Simulation summary

With LDA, we obtain for ordered InSe0.75S0.25 (R3m) (remark: doubtful: it includes the strain energy of another functional's geometry) an enthalpy of formation of -0.50 eV per atom.

With LDA, we obtain for lead tin selenide (PbSn4Se5) (I4/mmm) (remark: doubtful: it includes the strain energy of another functional's geometry) an enthalpy of formation of -0.51 eV per atom.